{"compound": "reaction Ru(C6H6)(chd)* → Ru(C6H6)* + chd* on Ru(0001) precovered with 7.5 O per nm²", "system": "1.59 nm² cell, chd: 1,3-cyclohexadiene", "method": "rev-vdW-DF2", "Ru-C distance in the transition state (breaking bond) [Å]": 3.44, "magnitude of the transition state's imaginary frequency (rigid slab) [cm-1]": 41, "net Bader charge on the adsorbate in the transition state [e]": 0.36, "zero-point correction to the forward barrier [eV]": -0.08}
{"compound": "reaction Ru(chd)(CO)3* → Ru(chd)(CO)2* + CO* on Ru/Si-terminated CsCl-type RuSi(110)", "system": "chd: 1,3-cyclohexadiene", "method": "rev-vdW-DF2", "remark": "DFT didn't follow the whole path; the saddle is mainly another motion than the bond's breaking", "Ru-C distance in the transition state (breaking bond) [Å]": 1.93, "magnitude of the transition state's imaginary frequency (rigid slab) [cm-1]": 38, "net Bader charge on the adsorbate in the transition state [e]": 0.02, "zero-point correction to the forward barrier [eV]": 0.05}
{"compound": "reaction Ru(acac)2(CO)2* → Ru(acac)2(CO)* + CO* on Al-terminated RuAl(100) precovered with 1.9 acac per nm²", "system": "1.61 nm² cell, acac: acetylacetonate", "method": "rev-vdW-DF2", "remark": "the barrier may be too high, as the path starts above the reactants' lowest state; the saddle has no imaginary mode on a rigid slab", "Ru-C distance in the transition state (breaking bond) [Å]": 3.04, "net Bader charge on the adsorbate in the transition state [e]": -3.81, "zero-point correction to the forward barrier [eV]": -0.04}